According to HSE06 on r²SCAN geometries, a Ga atom (neighbours O at 1.79, 1.84 and 1.86 Å; nearest metal Ga at 3.03 Å; 2.0 Å from the defect) at an O vacancy (charge +1; the missing O was bonded to 1 In and 2 Ga; nearest metals Ga at 1.8 Å, Ga at 2.0 Å, In at 2.5 Å, In at 3.2 Å and Ga at 3.7 Å) in non-crystalline InGaZnO4 formed by cooling at 3 kelvin per picosecond (remark: not checked against measurements; a learned potential made the glass; this method's Ga and In couplings were 30 to 70% too small in two measured radicals; the isotropic part lacks core polarization; this form is never the stable one in HSE06) has an isotropic component of the ⁶⁹Ga hyperfine coupling tensor of 511 MHz, a smallest-magnitude principal value of the ⁶⁹Ga hyperfine tensor of 470 MHz, a ⁶⁹Ga hyperfine tensor eigenvalue of second-largest magnitude of 472 MHz and a ⁶⁹Ga hyperfine principal value (largest in magnitude) of 591 MHz.
At the LAK on r²SCAN geometries level, a Ga atom (neighbours O at 1.84, 1.90, 1.93 and 2.03 Å; nearest metal Ga at 3.11 Å; 1.94 Å from the defect) at an O vacancy holding one H (charge 0; as H on metal; the missing O was bonded to 3 Ga; nearest metals Ga at 1.8 Å, Ga at 1.8 Å, Ga at 1.9 Å, Ga at 3.1 Å and Ga at 3.7 Å) in amorphous-phase Ga2O3 (remark: not checked against measurements; a learned potential made the glass; the isotropic part lacks core polarization; this form is never the stable one in HSE06) shows an isotropic component of the ⁶⁹Ga hyperfine coupling tensor of 53.5 MHz, a smallest-magnitude principal value of the ⁶⁹Ga hyperfine tensor of 50.4 MHz, a ⁶⁹Ga hyperfine tensor eigenvalue of second-largest magnitude of 50.9 MHz and a ⁶⁹Ga hyperfine principal value (largest in magnitude) of 59.3 MHz.
According to HSE06 on r²SCAN geometries, a Ga atom (neighbours O at 1.80, 1.85 and 1.88 Å; nearest metal Ga at 2.73 Å; 1.9 Å from the defect) at an O vacancy (charge +1; the missing O was bonded to 2 In and 2 Ga; nearest metals Ga at 1.8 Å, Ga at 1.9 Å, In at 2.2 Å, In at 2.4 Å and Ga at 3.5 Å) in amorphous In-Ga-Zn oxide (In:Ga:Zn = 3:2:1) (remark: not checked against measurements; a learned potential made the glass; this method's Ga and In couplings were 30 to 70% too small in two measured radicals; the isotropic part lacks core polarization; this form is never the stable one in HSE06) has an isotropic component of the ⁶⁹Ga hyperfine coupling tensor of 486 MHz, a smallest-magnitude principal value of the ⁶⁹Ga hyperfine tensor of 433 MHz, a ⁶⁹Ga hyperfine tensor eigenvalue of second-largest magnitude of 442 MHz and a ⁶⁹Ga hyperfine principal value (largest in magnitude) of 584 MHz.
At the LAK on r²SCAN geometries level, a Ga atom (neighbours O at 1.81, 1.84, 1.84 and 1.85 Å; nearest metal Ga at 2.97 Å; 3.82 Å from the defect) at an O vacancy (charge +1; the missing O was bonded to 2 Ga and 1 Zn; nearest metals Ga at 1.8 Å, Ga at 1.9 Å, Zn at 2.6 Å, Ga at 3.5 Å and Ga at 3.8 Å) in gallium zinc oxide (amorphous, 1 Ga per 1 Zn) (remark: not checked against measurements; a learned potential made the glass; the isotropic part lacks core polarization; this form is never the stable one in HSE06) shows an isotropic component of the ⁶⁹Ga hyperfine coupling tensor of -19.2 MHz, a smallest-magnitude principal value of the ⁶⁹Ga hyperfine tensor of -18.6 MHz, a ⁶⁹Ga hyperfine tensor eigenvalue of second-largest magnitude of -19.2 MHz and a ⁶⁹Ga hyperfine principal value (largest in magnitude) of -19.7 MHz.
At the LAK on r²SCAN geometries level, a Ga atom (neighbours O at 1.84, 1.85 and 1.93 Å; nearest metal Zn at 2.99 Å; 1.85 Å from the defect) with the most spin in its sphere at an O vacancy (charge +1; the missing O was bonded to 2 Ga and 2 Zn; nearest metals Ga at 1.8 Å, Zn at 1.9 Å, Ga at 2.4 Å, Zn at 2.4 Å and Ga at 3.5 Å) in amorphous oxide with a metal composition of In:Ga:Zn = 1:3:6 (remark: not checked against measurements; a learned potential made the glass; the isotropic part lacks core polarization; this form is never the stable one in HSE06) shows an isotropic component of the ⁶⁹Ga hyperfine coupling tensor of 2655 MHz, a smallest-magnitude principal value of the ⁶⁹Ga hyperfine tensor of 2576 MHz, a ⁶⁹Ga hyperfine tensor eigenvalue of second-largest magnitude of 2577 MHz and a ⁶⁹Ga hyperfine principal value (largest in magnitude) of 2811 MHz.
At the LAK on r²SCAN geometries level, a Ga atom (neighbours O at 1.87, 1.89, 1.92, 1.95 and 1.97 Å; nearest metal Ga at 2.82 Å; 4.1 Å from the defect) at an O vacancy (charge +1; the missing O was bonded to 3 Ga; nearest metals Ga at 2.0 Å, Ga at 2.4 Å, Ga at 2.5 Å, Ga at 3.1 Å and Zn at 3.5 Å) in gallium zinc oxide (amorphous, 5 Ga per 1 Zn) (remark: not checked against measurements; a learned potential made the glass; the isotropic part lacks core polarization; this form is never the stable one in HSE06) shows an isotropic component of the ⁶⁹Ga hyperfine coupling tensor of 38.4 MHz, a smallest-magnitude principal value of the ⁶⁹Ga hyperfine tensor of 36.6 MHz, a ⁶⁹Ga hyperfine tensor eigenvalue of second-largest magnitude of 37.7 MHz and a ⁶⁹Ga hyperfine principal value (largest in magnitude) of 40.7 MHz.
According to HSE06 on r²SCAN geometries, a Ga atom (neighbours O at 1.85, 1.90, 1.99 and 2.03 Å; nearest metal Ga at 2.73 Å; 1.8 Å from the defect) at an O vacancy (charge +1; the missing O was bonded to 3 Ga; nearest metals Ga at 1.8 Å, Ga at 2.0 Å, Ga at 2.2 Å, In at 3.3 Å and Ga at 3.4 Å) in indium gallium oxide (amorphous, 1 In per 2 Ga) (remark: not checked against measurements; a learned potential made the glass; this method's Ga and In couplings were 30 to 70% too small in two measured radicals; the isotropic part lacks core polarization; this form is never the stable one in HSE06) has an isotropic component of the ⁶⁹Ga hyperfine coupling tensor of 874 MHz, a smallest-magnitude principal value of the ⁶⁹Ga hyperfine tensor of 833 MHz, a ⁶⁹Ga hyperfine tensor eigenvalue of second-largest magnitude of 834 MHz and a ⁶⁹Ga hyperfine principal value (largest in magnitude) of 955 MHz.
According to LAK on r²SCAN geometries, a Ga atom (neighbours O at 1.81, 1.85 and 1.85 Å; nearest metal In at 2.83 Å; 2.79 Å from the defect) with the most spin in its sphere at an O vacancy holding one H (charge 0; as H on metal; the missing O was bonded to 2 Ga and 1 Zn; nearest metals Ga at 1.7 Å, Zn at 2.0 Å, Ga at 2.8 Å, Ga at 3.3 Å and Ga at 3.3 Å) in amorphous oxide with a metal composition of In:Ga:Zn = 1:3:2 (remark: not checked against measurements; a learned potential made the glass; it may ionize in a larger cell; the isotropic part lacks core polarization; this form is never the stable one in HSE06) has an isotropic component of the ⁶⁹Ga hyperfine coupling tensor of 2006 MHz, a smallest-magnitude principal value of the ⁶⁹Ga hyperfine tensor of 1937 MHz, a ⁶⁹Ga hyperfine tensor eigenvalue of second-largest magnitude of 1940 MHz and a ⁶⁹Ga hyperfine principal value (largest in magnitude) of 2143 MHz.
At the r2SCAN level, a Ga atom (neighbours O at 1.83, 1.85, 1.86 and 1.93 Å; nearest metal In at 3.00 Å; 4.41 Å from the defect) at an O vacancy holding two H (charge +1; as H2; the missing O was bonded to 3 Ga; nearest metals Ga at 2.2 Å, Ga at 2.2 Å, Ga at 2.5 Å, In at 3.5 Å and Ga at 3.7 Å) in indium gallium oxide (amorphous, 1 In per 5 Ga) (remark: not checked against measurements; a learned potential made the glass; it may ionize in a larger cell; this method's Ga and In couplings were 30 to 70% too small in two measured radicals; the isotropic part lacks core polarization; this form is never the stable one in HSE06) shows an isotropic component of the ⁶⁹Ga hyperfine coupling tensor of 183 MHz, a smallest-magnitude principal value of the ⁶⁹Ga hyperfine tensor of 179 MHz, a ⁶⁹Ga hyperfine tensor eigenvalue of second-largest magnitude of 180 MHz and a ⁶⁹Ga hyperfine principal value (largest in magnitude) of 190 MHz.
According to LAK on r²SCAN geometries, a Ga atom (neighbours O at 1.84, 1.85 and 1.91 Å; nearest metal Ga at 2.96 Å; 1.61 Å from the defect) with the most spin in its sphere at an O vacancy (charge +1; the missing O was bonded to 1 Ga and 3 Zn; nearest metals Ga at 1.6 Å, Zn at 2.3 Å, Zn at 2.4 Å, Zn at 2.5 Å and Ga at 3.5 Å) in gallium zinc oxide (amorphous, 1 Ga per 2 Zn) (remark: not checked against measurements; a learned potential made the glass; the isotropic part lacks core polarization; this form is never the stable one in HSE06) has an isotropic component of the ⁶⁹Ga hyperfine coupling tensor of 1891 MHz, a smallest-magnitude principal value of the ⁶⁹Ga hyperfine tensor of 1816 MHz, a ⁶⁹Ga hyperfine tensor eigenvalue of second-largest magnitude of 1818 MHz and a ⁶⁹Ga hyperfine principal value (largest in magnitude) of 2039 MHz.
At the r2SCAN level, a Ga atom (neighbours O at 1.83, 1.88, 1.89 and 2.28 Å; nearest metal Zn at 2.83 Å; 1.8 Å from the defect) at an O vacancy (charge +1; the missing O was bonded to 1 In and 2 Ga; nearest metals Ga at 1.8 Å, In at 1.9 Å, Ga at 2.9 Å, In at 3.0 Å and Zn at 3.3 Å) in amorphous oxide with a metal composition of In:Ga:Zn = 4:2:3 (remark: not checked against measurements; a learned potential made the glass; this method's Ga and In couplings were 30 to 70% too small in two measured radicals; the isotropic part lacks core polarization; this form is never the stable one in HSE06) shows an isotropic component of the ⁶⁹Ga hyperfine coupling tensor of 627 MHz, a smallest-magnitude principal value of the ⁶⁹Ga hyperfine tensor of 581 MHz, a ⁶⁹Ga hyperfine tensor eigenvalue of second-largest magnitude of 584 MHz and a ⁶⁹Ga hyperfine principal value (largest in magnitude) of 715 MHz.
At the HSE06 on r²SCAN geometries level, a Ga atom (neighbours O at 1.84, 1.85 and 1.87 Å; nearest metal Ga at 3.07 Å; 1.89 Å from the defect) with the most spin in its sphere at an O vacancy (charge +1; the missing O was bonded to 2 In and 2 Ga; nearest metals Ga at 1.8 Å, Ga at 1.9 Å, In at 2.6 Å, In at 2.9 Å and Ga at 3.4 Å) in indium gallium oxide (amorphous, 2 In per 1 Ga) (remark: not checked against measurements; a learned potential made the glass; this method's Ga and In couplings were 30 to 70% too small in two measured radicals; the isotropic part lacks core polarization; this form is never the stable one in HSE06) shows an isotropic component of the ⁶⁹Ga hyperfine coupling tensor of 1599 MHz, a smallest-magnitude principal value of the ⁶⁹Ga hyperfine tensor of 1532 MHz, a ⁶⁹Ga hyperfine tensor eigenvalue of second-largest magnitude of 1535 MHz and a ⁶⁹Ga hyperfine principal value (largest in magnitude) of 1731 MHz.